DFT results

[HSE06 hybrid DFT] Sr2NiPtO6 [P21/c]: largest magnitude of the magnetisation integrated over one Ni-centred atomic sphere = 1.75 μB, largest magnitude of the magnetisation integrated over one Pt-centred atomic sphere = 0.69 μB, largest magnitude of the magnetisation integrated over one O-centred atomic sphere = 0.22 μB
[r²SCAN+rVV10] C8H12S2 [Cmce]: electron effective mass mn* (density of states) = 1.3 m₀, Nc at 300 K = 3.8e+19 cm^-3, energy of the next conduction band above the lowest one = 0.23 eV, hole mass = 1.4 m₀, effective hole mass for density of states calculations = 1.4 m₀, effective density of states for holes at T = 300 K = 4e+19 cm^-3
[r2SCAN meta-GGA] AlRuSc [#62]: 400–700 nm absorption cross section per volume of a sphere in water in the small-particle limit = 12 μm²/μm³, 700–1350 nm absorption cross section per volume of a sphere in water in the small-particle limit = 4.7 μm²/μm³
[r²SCAN+U] CrO7RbV2 [#13]: elastic stiffness constant C11 = 63.0 GPa, elastic stiffness constant C12 = 47.8 GPa, elastic stiffness constant C13 = 37.5 GPa, elastic stiffness constant C22 = 188 GPa, elastic stiffness constant C23 = 49.1 GPa, elastic stiffness constant C33 = 226 GPa
[r²SCAN+U+rVV10] CsTlCoI4 [P21/m]: unsigned on-site spin magnetic moment (Co, w/ SOC) = 2.57 μB
[r2SCAN meta-GGA] ClF4Na [#119]: hull distance = 45 meV atom⁻¹, cohesive energy Ec = 2.42 eV/atom, calculated density = 2.49 g/cm³
[r²SCAN shifted to the HSE06 gap] HfO3Sr [#99]: long-wavelength refractive index = 1.95, electronic contribution to the dielectric constant = 3.78, 589 nm refractive index = 1.98, Δn (long-wavelength limit) = 0.000, double refraction for 589 nm light = 0.000, Abbe number = 43
[r²SCAN+rVV10] GeSb4Te4 [#164]: interband ε2 at 3 eV = 12, interband ε2 at 5 eV = 3.3
[r²SCAN+rVV10] Bi3CaPd2 [#26]: R(450 nm) = 53 %, R(550 nm) = 58 %, R(633 nm) = 62 %, R(650 nm) = 62 %
[r2SCAN meta-GGA] Mg2Ni8SrY [#160]: cell volume per atom = 14.4 Å³/atom
[r2SCAN meta-GGA] Ca2IrMgO6 [#14]: magnetic moment per atom = 0.00 Bohr magnetons per atom
[r²SCAN+U] F7Fr2KMn2 [#139]: valence-band hole effective mass within the ab plane = 27 m₀
[r2SCAN meta-GGA] LaPd9Zr2 [#123]: elastic stiffness constant C11 = 241 GPa, elastic stiffness constant C12 = 116 GPa, elastic stiffness constant C13 = 116 GPa, elastic stiffness constant C33 = 235 GPa, elastic stiffness constant C44 = 76.4 GPa, elastic stiffness constant C66 = 84.4 GPa
[r²SCAN+rVV10] Ni2PtRb2Se4 [#69]: E(VB) − E(VB−1) = 0.22 eV
[r2SCAN meta-GGA] PdAg6Au5 [C2/m]: 400–700 nm absorption cross section per volume of a sphere in water in the small-particle limit = 35 μm²/μm³, 700–1350 nm absorption cross section per volume of a sphere in water in the small-particle limit = 1.9 μm²/μm³
[r2SCAN meta-GGA] Hf4Mn3Ru [#123]: orbital-resolved DOS at EF for Hf 5d (eV⁻¹ per Hf atom) = 0.37, orbital-resolved DOS at EF for Mn 3d (eV⁻¹ per Mn atom) = 0.74, orbital-resolved DOS at EF for Ru 4d (eV⁻¹ per Ru atom) = 0.17
[r²SCAN+rVV10] Cr3GaTe8Zn2 [#166]: modulus of rigidity (G) = 28.0 GPa, elastic modulus = 72.6 GPa, Poisson's ratio ν = 0.29, calculated density = 6.18 g/cm³, bulk modulus (K) = 58.8 GPa, elastic anisotropy index Aᵁ = 0.29
[r2SCAN meta-GGA] PRu2W [#123]: number of electrons in occupied 5d states per W atom = 4.8, occupied W 5d band center relative to the Fermi level = -2.77 eV, number of electrons in occupied 4d states per Ru atom = 7.2, occupied Ru 4d band center relative to the Fermi level = -3.19 eV, number of electrons in occupied 3p states per P atom = 3.2, occupied P 3p band center relative to the Fermi level = -5.99 eV
[r2SCAN meta-GGA] NiRhTa4 [#97]: 400–700 nm absorption cross section per volume of a sphere in water in the small-particle limit = 12 μm²/μm³, 700–1350 nm absorption cross section per volume of a sphere in water in the small-particle limit = 3.4 μm²/μm³
[r²SCAN+rVV10 shifted to the HSE06 gap] Se3SiTl2 [#2]: 589 nm refractive index along an indicatrix axis inclined at 24° to a = 2.99, refractive index n at 39° from [010] (λ = 589 nm) = 3.06, n (λ = 589 nm, E at 27° to c) = 3.35
[r2SCAN meta-GGA] C2CrGa2V3 [#156]: mean atoms-in-molecules (AIM) basin volume for V = 9.4 Å^3, mean atoms-in-molecules (AIM) basin volume for Cr = 9.8 Å^3, mean atoms-in-molecules (AIM) basin volume for Ga = 17.5 Å^3, mean atoms-in-molecules (AIM) basin volume for C = 10.3 Å^3
[r2SCAN meta-GGA] Ag2CuPS4 [#82]: electron effective mass m* = 0.25 m₀
[r²SCAN+rVV10] As2STe2 [#2]: number of electrons in occupied 4s states per As atom = 1.8, band center ε_4s − E_VBM of occupied As states = -10.68 eV, number of electrons in occupied 4p states per As atom = 3.0, band center ε_4p − E_VBM of occupied As states = -4.06 eV, number of electrons in occupied 5s states per Te atom = 1.9, band center ε_5s − E_VBM of occupied Te states = -10.81 eV
[r2SCAN meta-GGA] Ga3Sr3Zn [#12]: E_form = -0.44 eV/atom